Simulation summary

Crystal, Symmetry, Functional, Result, expt.
KInGe3Si2, Cmc21, r2SCAN meta-GGA, density ρ 4.35 g/cm³; decomposition energy ΔEd (compound minus competing phases) 74 meV per atom; cohesive energy 3.52 eV per atom, -
Ba2LaHg2Zn, P4/mmm, r2SCAN meta-GGA, shear modulus G 17 GPa; Young modulus 44 GPa, -
Ru2AlGe, Fm-3m, r2SCAN meta-GGA, mean atomic volume 13.3 Å³ per atom, -
B-Ta2O5, -, r²SCANh, optical dielectric constant 4.86; frequency of the lowest Γ-point optical mode 87 cm^-1; max. Gamma-point phonon frequency (incl. LO/TO splitting) 1003 cm^-1, Ta2O5 (phase not stated): electronic permittivity = 4.84 (from refractive index squared)